Simulation summary

Q: What does r²SCAN give for Na_i in amorphous Ta$_{2}$O$_{5}$ (charge +1, mean over cells) (remark: a learned potential made the glass)?
A: The Bader net charge q$_{B}$ of Na at the initial site of the migration path is 0.90 e, the net magnetic moment (spin) before the hop is 0 μB, the distance from Na to its nearest atom at the start of migration is 2.34 Å and the strain energy of the glass in the initial state of migration is 0.37 eV.